Computed values

## amorphous SiO2 with 4.1 OH per nm², band of the C-H stretch of CH bonded to two C and Ru (5 modes per cell) at the reacting site before the step O-H* + O-Ru(C5H5)* → (O)2Ru* + CpH (earlier: RuCp2 binds at O-H and loses Cp as CpH), 1.5 nm² cell
DFT (PBEsol) results
remark: not checked against measurements; one small patch, and a learned potential made the glass
per-cell infrared absorption intensity for light polarized normal to the surface: 0.5 km/mol

## Si(110) slab with H atoms on the remaining surface sites, band of the Si-H stretch of SiH bonded to Ge and two Si (one mode per cell) at the reacting site after the step SiHCl3(g) → SiHCl2* + Cl* (at two bonded surface atoms (bare Ge and bare Ge)), supercell cross-section 1.3 nm²
rev-vdW-DF2 results
remark: not checked against measurements; the product may have lower forms
per-cell infrared absorption intensity for light polarized normal to the surface: 3.2 km/mol